* SnVTa (space group No. 74): PBEsol V/N 17.1 A^3/atom
* TaZrCo₄Si₄ (space group No. 65), biaxially strained by -0.8% in the (001) plane: HSE06 calculated band-gap energy 0.00 eV
* Hf₃S₂Se₃Te (space group No. 156): HSE06+D3(BJ) K_0 41 GPa
* PtZrGe (space group No. 216): PBEsol m_h* (harmonic average over directions) 0.393 m_e, G_Hill 65.08 GPa, Hill-averaged Young's modulus 171.9 GPa, C11 224.8 GPa, C12 127.3 GPa
* Co₈Pd (space group No. 139): r2SCAN density of states N(E) averaged over approximately E_F ± 0.2 eV 0.722 states/eV per atom, DOS spin polarization near E_F -64.15 %, max. atomic spin moment m_s 1.976 Bohr magnetons
* L12 Co₃Ti (space group No. 221): r2SCAN (remark: doubtful) ΔH_f -0.19 eV atom⁻¹
* L12 Pd₃Pt, biaxially strained by -1% in the (001) plane: PBEsol (remark: without LO-TO splitting) highest Γ-point phonon frequency 229 1/cm
* ZnBa₂SeO₆ (space group No. 225), +2.4% equibiaxial strain in (001), other strain components zero: r2SCAN nearest-neighbor distance averaged over all atoms 2.079 angstrom, shortest Ba nearest-neighbour distance 2.861 angstrom, longest Ba bond length in the first coordination shell 2.889 angstrom
* PdBaSiGe₂ (space group No. 107), +3% equibiaxial strain in (100), other strain components zero: r2SCAN (remark: without LO-TO splitting) highest Γ-point phonon frequency 236 1/cm
* SnSrAg₂Cl₆ (space group No. 146): PBEsol (remark: without LO-TO splitting) highest Γ-point phonon frequency 219 1/cm
* InGa3AsSb3 (space group P3m1), on the lattice of InGa3PSb3: revTPSS density of states N(E) averaged over approximately E_F ± 0.2 eV 0.060 states/eV per atom
* Mg₂Be₂Se₃Te (space group No. 160): PBEsol lowest zone-center optical phonon frequency (negative if imaginary) 21.49 1/cm